We ran WC on beta1-ZnNi(110) (thickness t = 11.5 Å) (remark: doubtful) and found that its DOS within ~0.2 eV of EF is 0.411 states/eV per atom. We ran DFT (PBE) on In2NiFeCo2Zr4 (space group Amm2, #38) and found that its ΔHf is -0.33 eV per atom. When Sn-site Ce (site 1 of 2) in Sn3N4 (space group P31c, #159) (1 in every 12 substituted) is calculated with HSE06 hybrid DFT, the calculated widest gap in the density of states around EF is 1.623 eV and the calculated HOMO-LUMO gap is 1.623 eV. Experiment gives undoped Sn3N4 (γ, spinel, Fd-3m) a band gap of 1.55 eV. We ran r2SCAN meta-GGA on SnHfO4 (space group Pnc2, #30) and found that its cell length a is 5.218 angstrom, its length of lattice vector b is 4.844 angstrom, its lattice constant c is 5.709 angstrom, its calculated density is 8.313 g/cm3, its average nearest-neighbor distance is 2.029 angstrom and its shortest interatomic distance is 2.011 angstrom. We ran DFT (PBEsol) on In4NP2As(11-20) (space group R3m, #160) (thickness t = 6.1 Å) and found that its surface energy σ is 0.59 J/m^2. We ran SevenNet-l3i5+D3(BJ) (machine-learned potential) on ScSbSe2Te (space group R3m, #160) and found that its compression modulus is 38 GPa. When a neutral O interstitial in δ-MoN (space group P63mc) (32-atom cell) is calculated with DFT (PBEsol), the DOS within ~0.4 eV of EF is 0.419 states/eV per atom. We ran r2SCAN meta-GGA on the neutral Bi vacancy in BiSrBaCl (space group P4/mmm, #123) (32-atom simulation cell, with respect to the elemental phases) and found that its defect formation enthalpy ΔHf is 2.94 eV. We ran DFT (PBE) on InGaAl2P3As (space group Cm) (remark: doubtful) and found that its relative permittivity εr (electronic contribution, averaged over directions) is 10.02 and its isotropically averaged refractive index n(λ → ∞) is 3.166. When the neutral As vacancy (site 2 of 3) in Nb2AsP (space group Cm, #8) (simulation box of 36 atoms) is calculated with DFT (PBE), the average nearest-neighbor outward relaxation at the defect site is -0.004 angstrom and the maximum host-atom displacement Δr_max is 0.057 angstrom. We ran SCC-DFTB (tight binding) on Ag(11-20) (space group R-3m, #166) (thickness t = 4.3 Å) and found that its surface energy σ is 1.25 J/m^2. In the lab, Ag (Fm-3m) shows a mean surface energy of 1.13 J/m² (solid-vapor). We ran DFT-LDA on the (11-20) surface of In2Ga2AlAs5 (space group R3m) (6.2 Å film) and found that its E_vac − E_CBM is 4.83 eV. We ran PW91 on CoMnLaGe (space group R3m, #160) and found that its DOS within ~0.4 eV of EF is 0.806 states/eV per atom, its spin polarization near EF is -8.75 % and its maximum local spin moment is 2.143 Bohr magnetons. When a neutral Si vacancy in bridgmanite (MgSiO3) (space group Pnma) (40-atom cell, from the pure elements) is calculated with PBEsol+D3 (remark: doubtful: it includes the strain energy of another functional's geometry), the defect formation enthalpy ΔHf is 14.31 eV. We ran PBE+D3(BJ) on Bi substituting for Nb (next to 2 S and 4 Se) in NbSSe (space group Pm) (8.33% Bi) and found that its DOS within ~0.4 eV of EF is 0.557 states/eV per atom. We ran DFT-LDA on Ge5STe4 (space group Cm) (remark: doubtful: it includes the strain energy of another functional's geometry) and found that its ΔHf is -0.11 eV per atom. When a freestanding sheet of rucklidgeite (Bi2PbTe4) (2-layer-thick film) is calculated with r2SCAN+rVV10, the IP is 5.19 eV. We ran DFT-LDA on Fe substituting for Mo in a sheet of MoS2 (14.3% Fe) (remark: doubtful) and found that its total spin magnetic moment of the cell is 0.221 Bohr magnetons and its maximum local spin moment is 0.156 Bohr magnetons. When SnZnN2(11-20) (space group R3m, #160) (thickness t = 5.1 Å) is calculated with DFT (PBEsol), the IP is 5.09 eV. When NbTaSc2N4O2 (space group Amm2, #38) is calculated with r2SCAN+rVV10 (remark: doubtful: it includes the strain energy of another functional's geometry), the energy of mixing ΔE_mix (reference states: ScNbN2O and ScTaN2O, both in space group Cmmm) is -0.112 meV atom⁻¹. When a neutral interstitial H atom in w-BN (36-atom supercell, N-rich conditions) is calculated with SevenNet-l3i5 (machine-learned potential), the defect formation enthalpy ΔHf is 1.94 eV. We ran MS2 on a neutral Ti-on-Hf antisite in HfTiN (space group Cmmm) (24-atom cell, from the pure elements) (remark: doubtful: it includes the strain energy of another functional's geometry) and found that its defect formation enthalpy ΔHf is 0.15 eV. When a freestanding sheet of orthorhombic SnSe (space group Pnma, #62) (layer count 1) is calculated with rev-vdW-DF2 (remark: doubtful), the cleavage energy Ecl is 0.50 J/m^2. When S-site N in MnS (space group R-3m, #166) (1 in every 14 substituted) is calculated with DFT (PBEsol) (remark: doubtful), the total spin magnetic moment of the cell is 0.003 Bohr magnetons and the maximum local spin moment is 3.932 Bohr magnetons.